| Crystal | Space group | Method | Valence-band separation E<sub>v1</sub> − E<sub>v2</sub> [eV] |
|---|---|---|---|
| Ba<sub>4</sub>As<sub>2</sub>O | No. 107 | r²SCAN+rVV10 | 0.00 |
| C<sub>7</sub>H<sub>8</sub>N<sub>4</sub> | No. 18 | r²SCAN+rVV10 | 0.00 |
| YCu<sub>3</sub>S<sub>3</sub> | No. 148 | r²SCAN | 0.00 |
| C<sub>15</sub>H<sub>10</sub>F<sub>5</sub>NO | No. 9 | r²SCAN+rVV10 | 0.00 |
| NbBr<sub>3</sub>F<sub>6</sub> | No. 2 | r²SCAN+rVV10 | 0.16 |
| SrSb2B4O12 | C2/c | r²SCAN | 0.00 |
| RbBBr<sub>4</sub> | No. 63 | r²SCAN+rVV10 | 0.00 |
| C<sub>30</sub>H<sub>22</sub> | No. 2 | r²SCAN+rVV10 | 0.46 |
| Ag<sub>2</sub>CdSiTe<sub>2</sub>Se<sub>2</sub> | No. 42 | r²SCAN+rVV10 | 0.65 |
| KAgSe<sub>2</sub> | No. 15 | r²SCAN+rVV10 | 0.29 |
| Mg<sub>2</sub>Al<sub>2</sub>S<sub>5</sub> | No. 164 | r²SCAN+rVV10 | 0.00 |
| Rb3LaSm2S6 | C2/m | r²SCAN+rVV10 | 0.00 |
| zinc indium selenide | No. 160 | r²SCAN+rVV10 | 0.00 |
| C<sub>14</sub>H<sub>12</sub>ClN<sub>5</sub> | No. 2 | r²SCAN+rVV10 | 0.01 |
| ZnGa2SeS3 | P1 | r²SCAN | 0.05 |
| Au2In2Se3S | C2 | r²SCAN+rVV10 | 0.11 |
| C10H18I2O4Sn | C2/c | r²SCAN+rVV10 | 0.09 |
| K<sub>2</sub>PdBrF<sub>3</sub> | No. 38 | r²SCAN | 0.71 |
| NaPbVO4 | P21/m | r²SCAN+rVV10 | 0.00 |
| SrMg2CrN4 | Pmn21 | r²SCAN | 0.04 |
| Na<sub>2</sub>MgZrS<sub>4</sub> | No. 10 | r²SCAN | 0.00 |
| C14H18MgO | C2/c | r²SCAN+rVV10 | 0.00 |
| Hf(SeO4)2 | P-3m1 | r²SCAN+rVV10 | 0.00 |
| C<sub>12</sub>H<sub>13</sub>ClN<sub>2</sub>O<sub>3</sub> | No. 4 | r²SCAN+rVV10 | 0.00 |
| K<sub>3</sub>Tl<sub>3</sub>PtO<sub>8</sub> | No. 166 | r²SCAN | 0.00 |
| Zn<sub>2</sub>In<sub>2</sub>O<sub>5</sub> | No. 160 | r²SCAN | 0.00 |
| NaLiThBr<sub>6</sub> | No. 163 | r²SCAN+rVV10 | 0.00 |
| C<sub>14</sub>H<sub>24</sub>AuKN<sub>2</sub>O<sub>6</sub>S<sub>2</sub> | No. 2 | r²SCAN+rVV10 | 0.41 |
| CsAgSrBr<sub>4</sub> | No. 11 | r²SCAN+rVV10 | 0.00 |
| CsBiZnTe<sub>3</sub> | No. 63 | r²SCAN+rVV10 | 0.19 |
| MgZnS2 | P3m1 | r²SCAN | 0.00 |
| C10H6ClNO | P21/c | r²SCAN+rVV10 | 0.00 |